DFT results

the reaction MoOBr4* → MoBr4* + O* on Si-terminated tetragonal MoSi2(112)
functional: optB88-vdW//rev-vdW-DF2
remark: the same calculation in rev-vdW-DF2 missed its lab check; the surface itself rearranges; a lower path, on which other bonds change too, may exist; only an estimate, as no saddle converged
activation barrier from the adsorbed reactant: 0.34 eV